[HISS] 4H-silicon carbide, missing C atom (v_C), quasi-cubic C site, spin moment 0 μB in charge state +2 and 1 μB in charge state +1: mass-weighted lattice relaxation ΔQ between the +2 and +1 charge states = 1.69 amu^½ Å, ΔR_max between charge states +2 and +1 = 0.18 Å
[DFT (r2SCAN)] baddeleyite-type hafnia, Ir at an interstitial site (Ir_i), spin magnetic moments of 1 and 0 μB in charge states 0 and -1, respectively, metastable in charge state 0 (remark: one charge is never the lowest (negative U)): mass-weighted lattice relaxation ΔQ between the 0 and -1 charge states = 2.74 amu^½ Å, ΔR_max between charge states 0 and -1 = 0.15 Å
[HISS] diamond cubic silicon [#227], Zn at an interstitial site (Zn_i), net magnetization 1 μB (q = +1), 0 μB (q = 0): mass-weighted lattice relaxation ΔQ between the +1 and 0 charge states = 0.26 amu^½ Å, ΔR_max between charge states +1 and 0 = 0.01 Å
[DFT (r2SCAN)] α-quartz silicon dioxide, Be substituting for Si (Be_Si), net magnetization 1 μB (q = +1), 0 μB (q = 0) (remark: the same atoms are lower as another defect; the spin is unsure): mass-weighted lattice relaxation ΔQ between the +1 and 0 charge states = 2.28 amu^½ Å, ΔR_max between charge states +1 and 0 = 0.24 Å
[hybrid DFT (HSE06)] alpha-Al2O3 [R-3c], Se on O's site, net spin 1 μB at charge +3 and 0 μB at charge +2, in a metastable form at charge +3 and +2 (remark: one charge is never the lowest (negative U)): mass-weighted lattice relaxation ΔQ between the +3 and +2 charge states = 8.67 amu^½ Å, ΔR_max between charge states +3 and +2 = 0.98 Å
[DFT (r2SCAN)] monoclinic gallium(III) oxide, Pt substituting for Ga (Pt_Ga), Ga site surrounded by 6 O atoms averaging 2.00 Å away, m_tot(q = 0) = 1 μB, m_tot(q = -1) = 0 μB (remark: one charge would lose its carrier to a band): mass-weighted lattice relaxation ΔQ between the 0 and -1 charge states = 3.05 amu^½ Å, ΔR_max between charge states 0 and -1 = 0.46 Å
[hybrid DFT (HSE06)] interstitial hydrogen near the interfaces of a HfO2/SiO2 bilayer dielectric on Si(110), 2.7 Å into the amorphous SiO2 from interface 3, the second interface of SiO2 with HfO2, bonded to 1 O at charge +1, bonded to 2 Hf at charge -1 (remark: one site in one model; one charge is only metastable; its depth differs with its charge; this method missed its lab check; includes rebonding): 1D configuration coordinate offset ΔQ, charge states 0/-1 = 16.1 amu^½ Å
[DFT (r2SCAN)] β-silicon nitride, P substituting for Si (P_Si), net magnetization 1 μB (q = -2), 0 μB (q = -3) (remark: it has rearranged away from the named sites; one charge is never the lowest (negative U)): mass-weighted lattice relaxation ΔQ between the -2 and -3 charge states = 2.14 amu^½ Å, ΔR_max between charge states -2 and -3 = 0.27 Å
[DD-r2SCAN] wurtzite gallium(III) nitride [#186], complex formed by H at an interstitial site and As substituting for N (H_i–As_N), spin magnetic moments of 1 and 0 μB in charge states 0 and -1, respectively, metastable in charge state 0 (remark: one charge is never the lowest (negative U)): mass-weighted lattice relaxation ΔQ between the 0 and -1 charge states = 1.87 amu^½ Å, ΔR_max between charge states 0 and -1 = 0.19 Å
[hybrid DFT (HSE06)] H interstitial at the SiO2/Si0.75Ge0.25(001) interface (Si0.75Ge0.25 strained to Si), 6.8 Å into Si0.75Ge0.25 from interface 2, bonded to 1 Ge + 1 Si at charge +1 and to 1 Si at charge -1 (remark: one site in one model; its depth differs with its charge; this method missed its lab check; includes rebonding): 1D configuration coordinate offset ΔQ, charge states +1/-1 = 6.9 amu^½ Å
[hybrid DFT (HSE06)] zinc-blende SiGe [F-43m], B on Ge's site next to a vacancy of Si, an ordered alloy, net spin 1 μB at charge 0 and 2 μB at charge -1 (remark: the spin is unsure): mass-weighted lattice relaxation ΔQ between the 0 and -1 charge states = 3.44 amu^½ Å, ΔR_max between charge states 0 and -1 = 0.20 Å
[HISS] alpha-germanium, complex formed by F at an interstitial site and a Ge vacancy (F_i–v_Ge), net magnetization 2 μB (q = -1), 1 μB (q = -2) (remark: the spin is unsure): mass-weighted lattice relaxation ΔQ between the -1 and -2 charge states = 5.97 amu^½ Å, ΔR_max between charge states -1 and -2 = 0.76 Å
[hybrid DFT (HSE06)] O_i point defect near the interface of a-HfO2 on a-InGaZn4O7, inside the amorphous HfO2 film, 4.3 Å off interface 1, +2 state bonded to 2 hafnium and 1 oxygen, -2 state bonded to 3 hafnium (remark: one site in one model; the glass itself may hold the carrier; not converged with the cell's size; this method missed its lab check; includes rebonding): 1D configuration coordinate offset ΔQ, charge states +2/+1 = 32.2 amu^½ Å
[HISS] sinoite (disilicon dinitride oxide), Zn substituting for Si (Zn_Si), spin magnetic moments of 3 and 2 μB in charge states +1 and 0, respectively, metastable in charge state 0 (remark: the spin is unsure): mass-weighted lattice relaxation ΔQ between the +1 and 0 charge states = 1.31 amu^½ Å, ΔR_max between charge states +1 and 0 = 0.12 Å
[hybrid DFT (HSE06)] O vacancy in the interfacial region of orthorhombic Hf0.5Zr0.5O2(100) on amorphous SiO2, 4.6 Å deep in the a-SiO2 layer measured from interface 2, bonded to 2 Si (remark: one site in one model; a metastable level; this method missed its lab check; includes rebonding): 1D configuration coordinate offset ΔQ, charge states +1/0 = 12.8 amu^½ Å
[DD-r2SCAN] monoclinic zirconium dioxide, Al substituting for Zr (Al_Zr), net magnetization 1 μB (q = 0), 0 μB (q = -1) (remark: the same atoms are lower as another defect): mass-weighted lattice relaxation ΔQ between the 0 and -1 charge states = 2.84 amu^½ Å, ΔR_max between charge states 0 and -1 = 0.25 Å